{"compound": "Ca2GeO4 (dicalcium germanate)", "space_group": "P2_1/c", "method": "r2SCAN", "average phonon frequency of the Ca atoms [cm⁻¹]": 214, "average phonon frequency of the Ge atoms [cm⁻¹]": 302, "average phonon frequency of the O atoms [cm⁻¹]": 421}
{"compound": "La2Pd2O5", "space_group": "P4_2/m", "method": "r2SCAN", "c_v at 298 K [J/g·K]": 0.321}
{"compound": "Ba2SrO3", "space_group": "Fddd", "system": "300 K", "method": "r2SCAN", "median mean free path of heat carriers [nm]": 29, "median v_g (heat carriers) [km s⁻¹]": 2.4, "median τ_ph (heat carriers) [ps]": 11}
{"compound": "Ag2CdSiSe2S2", "space_group": "Fmm2", "method": "r2SCAN", "highest longitudinal piezoelectric constant e [C/m2]": 0.29, "maximum longitudinal piezoelectric strain constant [pC/N]": 8.1, "maximum piezoelectric strain constant in shear [pC/N]": 16.2, "absolute value of the hydrostatic piezoelectric modulus d_h [pC/N]": 0.1, "highest longitudinal piezoelectric coefficient g [mV m/N]": 90.7, "max. thickness-mode k² [%]": 1.2}